First-principles data

[LDA] perovskite SrTiO3/CaHfO3 (111) superlattice, 3 and 1 cation planes in turn, stress-free, space group R3, pseudocubic axes a ≤ b ≤ c (remark: the same calculation in r2SCAN+rVV10 missed its lab check; the cell is polar, so this may be a frozen ferroelectric's response; omits the quantum motion that keeps real SrTiO3 non-polar): soft-mode frequency ωs in the a direction = 176 cm-1, frequency of the soft mode polarized along b = 175 cm-1, frequency of the c-polarised soft phonon = 175 cm-1, fraction of the a-axis ionic permittivity due to the soft mode = 0.28, ratio of the soft-mode dielectric strength to the ionic permittivity along b = 0.17, relative weight of the soft mode in the phonon part of the permittivity (E ∥ c) = 0.28
[LDA] rutile-type TiO2 with 4 substitutional Al on the Ti sublattice and 2 vacancies on the O sublattice per 12-formula-unit cell, lowest arrangement found, stress-free, space group Pmma, the ideal rutile cell's axes a ≤ b (remark: the same calculation in r2SCAN+rVV10 missed its lab check; undoped rutile TiO2 comes out much too soft): soft-mode frequency ωs in the a direction = 132 cm-1, frequency of the soft mode polarized along b = 132 cm-1, frequency of the c-polarised soft phonon = 174 cm-1, fraction of the a-axis ionic permittivity due to the soft mode = 0.10, ratio of the soft-mode dielectric strength to the ionic permittivity along b = 0.10, relative weight of the soft mode in the phonon part of the permittivity (E ∥ c) = 0.33
[LDA] In-doped, O-deficient anatase TiO2 (2 In_Ti + 1 V_O in 12 f.u.), most stable of the configurations tested, unstressed, P1 space group, axes in the ideal anatase setting with a ≤ b (remark: the same calculation in r2SCAN+rVV10 missed its lab check): soft-mode frequency ωs in the a direction = 262 cm-1, frequency of the soft mode polarized along b = 89 cm-1, frequency of the c-polarised soft phonon = 374 cm-1, fraction of the a-axis ionic permittivity due to the soft mode = 0.12, ratio of the soft-mode dielectric strength to the ionic permittivity along b = 0.12, relative weight of the soft mode in the phonon part of the permittivity (E ∥ c) = 0.11
[r²SCAN+rVV10] Ti-site-substituted CaTiO3 in the perovskite structure (6 Hf per 8 f.u.), single quasirandom supercell with P1 symmetry at zero stress, pseudocubic axes a, b, c from shortest to longest (remark: this method missed its lab check; the cell is polar, so this may be a frozen ferroelectric's response): soft-mode frequency ωs in the a direction = 94 cm-1, frequency of the soft mode polarized along b = 187 cm-1, frequency of the c-polarised soft phonon = 242 cm-1, fraction of the a-axis ionic permittivity due to the soft mode = 0.23, ratio of the soft-mode dielectric strength to the ionic permittivity along b = 0.13, relative weight of the soft mode in the phonon part of the permittivity (E ∥ c) = 0.06
[LDA] rock-salt BaO, stress-free, space group Fm-3m, pseudocubic axes a ≤ b ≤ c (remark: the same calculation in r2SCAN+rVV10 missed its lab check; the soft mode is very sensitive to the pseudopotentials): soft-mode frequency ωs in the a direction = 86 cm-1, frequency of the soft mode polarized along b = 86 cm-1, frequency of the c-polarised soft phonon = 86 cm-1, fraction of the a-axis ionic permittivity due to the soft mode = 1, ratio of the soft-mode dielectric strength to the ionic permittivity along b = 1, relative weight of the soft mode in the phonon part of the permittivity (E ∥ c) = 1
[LDA] perovskite BaTiO3 with 1 Zr for Ti in 8 formula units, stress-free, space group R3m, pseudocubic axes a ≤ b ≤ c (remark: the same calculation in r2SCAN+rVV10 missed its lab check; the cell is polar, so this may be a frozen ferroelectric's response): soft-mode frequency ωs in the a direction = 154 cm-1, frequency of the soft mode polarized along b = 154 cm-1, frequency of the c-polarised soft phonon = 154 cm-1, fraction of the a-axis ionic permittivity due to the soft mode = 0.14, ratio of the soft-mode dielectric strength to the ionic permittivity along b = 0.14, relative weight of the soft mode in the phonon part of the permittivity (E ∥ c) = 0.14
[r²SCAN+rVV10] TiO2 in the rutile structure with Hf occupying 1 of the Ti sites in 8 formula units, epitaxial (110) film, 0% misfit strain, C2/m phase, ideal rutile frame with a ≤ b (remark: this method missed its lab check; for one orientation of the dopants; r2SCAN+rVV10 missed a lab check of how strain shifts anatase's soft mode; undoped rutile TiO2 comes out much too soft): soft-mode frequency ωs in the a direction = 52 cm-1, frequency of the soft mode polarized along b = 52 cm-1, frequency of the c-polarised soft phonon = 77 cm-1, fraction of the a-axis ionic permittivity due to the soft mode = 0.28, ratio of the soft-mode dielectric strength to the ionic permittivity along b = 0.28, relative weight of the soft mode in the phonon part of the permittivity (E ∥ c) = 0.56
[GGA-PBEsol] Ti-site-substituted SrTiO3 in the perovskite structure (1 Zr per 4 f.u.), (110) layer biaxially strained by +2%, P1 space group, pseudocubic a axis no longer than b (remark: the same calculation in r2SCAN+rVV10 missed its lab check; for one orientation of the dopants; the cell is polar, so this may be a frozen ferroelectric's response; r2SCAN+rVV10 missed a lab check of how strain shifts anatase's soft mode; omits the quantum motion that keeps real SrTiO3 non-polar): soft-mode frequency ωs in the a direction = 38 cm-1, frequency of the soft mode polarized along b = 116 cm-1, frequency of the c-polarised soft phonon = 58 cm-1, fraction of the a-axis ionic permittivity due to the soft mode = 0.37, ratio of the soft-mode dielectric strength to the ionic permittivity along b = 0.11, relative weight of the soft mode in the phonon part of the permittivity (E ∥ c) = 0.10
[r²SCAN+rVV10] (Al, H) co-doped rutile TiO2 (1 Ti-site Al and 1 interstitial H in 8 f.u.), most stable configuration found, (101)-oriented film pseudomorphic on MoO2, P1 symmetry, axes of the ideal rutile cell (remark: this method missed its lab check; for one orientation of the dopants; the cell is polar, so this may be a frozen ferroelectric's response; r2SCAN+rVV10 missed a lab check of how strain shifts anatase's soft mode; undoped rutile TiO2 comes out much too soft): soft-mode frequency ωs in the a direction = 63 cm-1, frequency of the soft mode polarized along b = 63 cm-1, frequency of the c-polarised soft phonon = 63 cm-1, fraction of the a-axis ionic permittivity due to the soft mode = 0.23, ratio of the soft-mode dielectric strength to the ionic permittivity along b = 0.19, relative weight of the soft mode in the phonon part of the permittivity (E ∥ c) = 0.12
[GGA-PBEsol] perovskite SrTiO3/BaZrO3 (110) superlattice, 1 and 1 cation planes in turn, stress-free, space group Fmm2, pseudocubic axes a ≤ b (remark: the same calculation in r2SCAN+rVV10 missed its lab check; the cell is polar, so this may be a frozen ferroelectric's response; omits the quantum motion that keeps real SrTiO3 non-polar): soft-mode frequency ωs in the a direction = 139 cm-1, frequency of the soft mode polarized along b = 139 cm-1, frequency of the c-polarised soft phonon = 125 cm-1, fraction of the a-axis ionic permittivity due to the soft mode = 0.12, ratio of the soft-mode dielectric strength to the ionic permittivity along b = 0.12, relative weight of the soft mode in the phonon part of the permittivity (E ∥ c) = 0.45
[GGA-PBEsol] perovskite (SrTiO3)_8 cell with 1 Sr missing and Nb occupying 2 of the Ti positions, zero-stress geometry in P2, lowest-energy atomic arrangement found, axes chosen so that apc ≤ bpc ≤ cpc (remark: the same calculation in r2SCAN+rVV10 missed its lab check; the cell is polar, so this may be a frozen ferroelectric's response; omits the quantum motion that keeps real SrTiO3 non-polar): soft-mode frequency ωs in the a direction = 46 cm-1, frequency of the soft mode polarized along b = 46 cm-1, frequency of the c-polarised soft phonon = 128 cm-1, fraction of the a-axis ionic permittivity due to the soft mode = 0.11, ratio of the soft-mode dielectric strength to the ionic permittivity along b = 0.47, relative weight of the soft mode in the phonon part of the permittivity (E ∥ c) = 0.11
[GGA-PBEsol] anatase TiO2 with 1 Mg for Ti and 2 interstitial H in 8 formula units, lowest arrangement found, stress-free, space group P1, the ideal anatase cell's axes a ≤ b (remark: the same calculation in r2SCAN+rVV10 missed its lab check): soft-mode frequency ωs in the a direction = 104 cm-1, frequency of the soft mode polarized along b = 101 cm-1, frequency of the c-polarised soft phonon = 241 cm-1, fraction of the a-axis ionic permittivity due to the soft mode = 0.33, ratio of the soft-mode dielectric strength to the ionic permittivity along b = 0.36, relative weight of the soft mode in the phonon part of the permittivity (E ∥ c) = 0.14
[LDA] rutile TiO2–GeO2 with (110) superlattice ordering, 2 and 1 cation planes in turn, stress-free, space group Cmmm, the ideal rutile cell's axes a ≤ b (remark: the same calculation in r2SCAN+rVV10 missed its lab check; undoped rutile TiO2 comes out much too soft): soft-mode frequency ωs in the a direction = 90 cm-1, frequency of the soft mode polarized along b = 90 cm-1, frequency of the c-polarised soft phonon = 84 cm-1, fraction of the a-axis ionic permittivity due to the soft mode = 0.13, ratio of the soft-mode dielectric strength to the ionic permittivity along b = 0.13, relative weight of the soft mode in the phonon part of the permittivity (E ∥ c) = 0.57
[GGA-PBEsol] rutile TiO2 supercell (8 formula units) containing 1 oxygen vacancy and 2 Al substituting for Ti, most stable configuration found, (101)-oriented film, -2% in-plane biaxial strain, P1 symmetry, axes of the ideal rutile cell (remark: the same calculation in r2SCAN+rVV10 missed its lab check; r2SCAN+rVV10 missed a lab check of how strain shifts anatase's soft mode; undoped rutile TiO2 comes out much too soft): soft-mode frequency ωs in the a direction = 148 cm-1, frequency of the soft mode polarized along b = 264 cm-1, frequency of the c-polarised soft phonon = 123 cm-1, fraction of the a-axis ionic permittivity due to the soft mode = 0.10, ratio of the soft-mode dielectric strength to the ionic permittivity along b = 0.12, relative weight of the soft mode in the phonon part of the permittivity (E ∥ c) = 0.12
[GGA-PBEsol] (Ga, Li) co-doped rutile TiO2 (1 Ti-site Ga and 1 interstitial Li in 8 f.u.), lowest-energy config. found, stress = 0, SG P-1, ideal rutile axes a ≤ b (remark: the same calculation in r2SCAN+rVV10 missed its lab check; undoped rutile TiO2 comes out much too soft): soft-mode frequency ωs in the a direction = 20 cm-1, frequency of the soft mode polarized along b = 20 cm-1, frequency of the c-polarised soft phonon = 112 cm-1, fraction of the a-axis ionic permittivity due to the soft mode = 0.74, ratio of the soft-mode dielectric strength to the ionic permittivity along b = 0.60, relative weight of the soft mode in the phonon part of the permittivity (E ∥ c) = 0.36
[r²SCAN+rVV10] TiO2 in the rutile structure with Sn occupying 1 of the Ti sites in 8 formula units, stress-free, space group C2/m, the ideal rutile cell's axes a ≤ b (remark: this method missed its lab check; undoped rutile TiO2 comes out much too soft): soft-mode frequency ωs in the a direction = 44 cm-1, frequency of the soft mode polarized along b = 44 cm-1, frequency of the c-polarised soft phonon = 86 cm-1, fraction of the a-axis ionic permittivity due to the soft mode = 0.50, ratio of the soft-mode dielectric strength to the ionic permittivity along b = 0.50, relative weight of the soft mode in the phonon part of the permittivity (E ∥ c) = 0.57
[GGA-PBEsol] (Y, H) co-doped rutile TiO2 (1 Ti-site Y and 1 interstitial H in 16 f.u.), space group P1, lowest-energy configuration sampled, fully relaxed at zero pressure, a ≤ b in the parent rutile frame (remark: the same calculation in r2SCAN+rVV10 missed its lab check; the rutile cell can't hold a distortion that may lower it; the cell is polar, so this may be a frozen ferroelectric's response; undoped rutile TiO2 comes out much too soft): soft-mode frequency ωs in the a direction = 42 cm-1, frequency of the soft mode polarized along b = 48 cm-1, frequency of the c-polarised soft phonon = 63 cm-1, fraction of the a-axis ionic permittivity due to the soft mode = 0.26, ratio of the soft-mode dielectric strength to the ionic permittivity along b = 0.39, relative weight of the soft mode in the phonon part of the permittivity (E ∥ c) = 0.33
[GGA-PBEsol] Sr-doped, O-deficient anatase TiO2 (1 Sr_Ti + 1 V_O in 12 f.u.), most stable of the configurations tested, unstressed, P1 space group, axes in the ideal anatase setting with a ≤ b (remark: the same calculation in r2SCAN+rVV10 missed its lab check; the anatase cell is partly reconstructed): soft-mode frequency ωs in the a direction = 222 cm-1, frequency of the soft mode polarized along b = 61 cm-1, frequency of the c-polarised soft phonon = 246 cm-1, fraction of the a-axis ionic permittivity due to the soft mode = 0.10, ratio of the soft-mode dielectric strength to the ionic permittivity along b = 0.11, relative weight of the soft mode in the phonon part of the permittivity (E ∥ c) = 0.11
[GGA-PBEsol] rutile-structured TiO2, (100) film strained 50% of the way to the lattice of RuO2, space group Pnn2, the ideal rutile cell's axes (remark: the same calculation in r2SCAN+rVV10 missed its lab check; functionals disagree on how polar it is; the cell is polar, so this may be a frozen ferroelectric's response; r2SCAN+rVV10 missed a lab check of how strain shifts anatase's soft mode; undoped rutile TiO2 comes out much too soft): soft-mode frequency ωs in the a direction = 133 cm-1, frequency of the soft mode polarized along b = 140 cm-1, frequency of the c-polarised soft phonon = 161 cm-1, fraction of the a-axis ionic permittivity due to the soft mode = 0.97, ratio of the soft-mode dielectric strength to the ionic permittivity along b = 0.97, relative weight of the soft mode in the phonon part of the permittivity (E ∥ c) = 0.99
[GGA-PBEsol] Ca-doped, O-deficient anatase TiO2 (1 Ca_Ti + 1 V_O in 16 f.u.), most stable of the configurations tested, unstressed, P1 space group, axes in the ideal anatase setting with a ≤ b (remark: the same calculation in r2SCAN+rVV10 missed its lab check; functionals give different space groups; the cell is polar, so this may be a frozen ferroelectric's response): soft-mode frequency ωs in the a direction = 123 cm-1, frequency of the soft mode polarized along b = 247 cm-1, frequency of the c-polarised soft phonon = 314 cm-1, fraction of the a-axis ionic permittivity due to the soft mode = 0.25, ratio of the soft-mode dielectric strength to the ionic permittivity along b = 0.24, relative weight of the soft mode in the phonon part of the permittivity (E ∥ c) = 0.21
[r²SCAN+rVV10] (Sc, H) co-doped rutile TiO2 (1 Ti-site Sc and 1 interstitial H in 16 f.u.), space group P1, lowest-energy configuration sampled, fully relaxed at zero pressure, a ≤ b in the parent rutile frame (remark: this method missed its lab check; the rutile cell can't hold a distortion that may lower it; functionals disagree on how polar it is; the cell is polar, so this may be a frozen ferroelectric's response; undoped rutile TiO2 comes out much too soft): soft-mode frequency ωs in the a direction = 64 cm-1, frequency of the soft mode polarized along b = 64 cm-1, frequency of the c-polarised soft phonon = 54 cm-1, fraction of the a-axis ionic permittivity due to the soft mode = 0.14, ratio of the soft-mode dielectric strength to the ionic permittivity along b = 0.11, relative weight of the soft mode in the phonon part of the permittivity (E ∥ c) = 0.30
[LDA] rutile TiO2 with 1 Ti replaced by Ga and 1 by P in a supercell of 8 formula units, space group P1, lowest-energy configuration sampled, fully relaxed at zero pressure, a ≤ b in the parent rutile frame (remark: the same calculation in r2SCAN+rVV10 missed its lab check; functionals give different space groups; the cell is polar, so this may be a frozen ferroelectric's response; undoped rutile TiO2 comes out much too soft): soft-mode frequency ωs in the a direction = 37 cm-1, frequency of the soft mode polarized along b = 37 cm-1, frequency of the c-polarised soft phonon = 141 cm-1, fraction of the a-axis ionic permittivity due to the soft mode = 0.15, ratio of the soft-mode dielectric strength to the ionic permittivity along b = 0.16, relative weight of the soft mode in the phonon part of the permittivity (E ∥ c) = 0.26
[LDA] perovskite BaZrO3, (110) film at 0% biaxial strain, space group C2/m, pseudocubic axes a ≤ b (remark: the same calculation in r2SCAN+rVV10 missed its lab check; its symmetry isn't settled; r2SCAN+rVV10 missed a lab check of how strain shifts anatase's soft mode): soft-mode frequency ωs in the a direction = 111 cm-1, frequency of the soft mode polarized along b = 123 cm-1, frequency of the c-polarised soft phonon = 109 cm-1, fraction of the a-axis ionic permittivity due to the soft mode = 0.56, ratio of the soft-mode dielectric strength to the ionic permittivity along b = 0.46, relative weight of the soft mode in the phonon part of the permittivity (E ∥ c) = 0.58
[r²SCAN+rVV10] perovskite BaSnO3, (111) film at +2% biaxial strain, space group R-3m, pseudocubic axes a ≤ b ≤ c (remark: this method missed its lab check; functionals give different space groups; r2SCAN+rVV10 missed a lab check of how strain shifts anatase's soft mode): soft-mode frequency ωs in the a direction = 117 cm-1, frequency of the soft mode polarized along b = 117 cm-1, frequency of the c-polarised soft phonon = 118 cm-1, fraction of the a-axis ionic permittivity due to the soft mode = 0.23, ratio of the soft-mode dielectric strength to the ionic permittivity along b = 0.23, relative weight of the soft mode in the phonon part of the permittivity (E ∥ c) = 0.30